r²SCAN predicts that Ni4Pt (Imma) has a ρ of 12.23 g/cm³, an energy relative to the most stable decomposition products of 73 meV/atom, an atomization energy per atom of 4.86 eV per atom and a DOS at E<sub>F</sub> of 1.13 per eV per atom.
HSE gives praseodymium dititanate (Fd-3m, cubic) a ΔE<sub>f</sub> of -3.37 eV per atom.
r²SCAN gives CuMgO2 (Cmme, orthorhombic) a shear modulus of 90 GPa and a Young's modulus of 227 GPa.
r²SCAN predicts that the (211) surface of SrGeO3 (Pm-3m) has an ionisation energy of 6.52 eV.